DFT results

According to one-shot HSE06 on r²SCAN+rVV10 orbitals and geometries, a polar o-phase (Pca21) HfO2 (111) film with 2 layers of metal ions and vacuum on both sides (polar axis c, in-plane lattice relaxed, with areas as cut, bare, faces named by its polarization as cut) (remark: not checked against measurements; the film left that phase as it relaxed, and what it became depends on the search; the k-mesh can miss a band edge) has an ionization energy at the positive polar face of 8.28 eV, an IP (P⁻ surface) of 8.28 eV, an electron affinity of the positive polar surface of 2.13 eV, a P− surface electron affinity of 2.13 eV and a computed VBM–CBM gap (counting any surface states) of 6.16 eV.
At the HSE06 on r²SCAN+rVV10 geometries level, an isolated slab with 2 metal-atom layers built from bulk P21/c ZrO2 in the (001) orientation (with 2 H2O taken up on each face per 27 Å² cell) (remark: this method missed its lab check; sensitive to the arrangement of H; the k-mesh can miss a band edge) shows an ionisation energy from the bulk band edge (mean of both faces) of 7.09 eV.
At the r²SCAN+rVV10 level, a free-standing (-111) film of 5 cation layers cut from monoclinic (P21/c) Hf0.5Zr0.5O2 (Hf and Zr in alternate planes, with 2 × (O replaced by NH) on each face per 44 Å² cell) (remark: not checked against measurements; sensitive to the arrangement of H; the k-mesh can miss a band edge) shows an ionisation potential averaged over the two faces of 5.56 eV, an electron affinity averaged over both surfaces of 1.76 eV and a computed VBM–CBM gap (counting any surface states) of 3.80 eV.
At the one-shot HSE06 on r²SCAN+rVV10 orbitals and geometries level, I41/amd TiO2 (anatase) as a freestanding (110) slab 18 cation layers thick (bare) (remark: this method missed its lab check; the k-mesh can miss a band edge) shows an ionisation energy from the bulk band edge (mean of both faces) of 8.00 eV.
According to r²SCAN+rVV10, a free-standing (0001) film of 10 cation layers cut from layered hexagonal (P63/mmc) GaN (indexed on a 3.3 × 3.3 × 4.7 Å cell, bare) (remark: not checked against measurements; the k-mesh can miss a band edge) has an ionisation potential averaged over the two faces of 5.29 eV, an electron affinity averaged over both surfaces of 3.22 eV and a computed VBM–CBM gap (counting any surface states) of 2.07 eV.